Computed values

1. α-cristobalite SiO₂(101) surface with 4.9 single silanol groups per nm², band of the O-H stretch of weakly hydrogen-bonded OH bonded to Si (one mode per cell) at the reacting site after the step O-H* + SiMe3(NEt2) → O-SiMe2(NEt2)* + CH4, supercell cross-section 1.6 nm²: DFT-PBEsol (remark: such values missed their lab check in r2SCAN+rVV10; the product may have lower forms) ν̃_harm 3543 cm⁻¹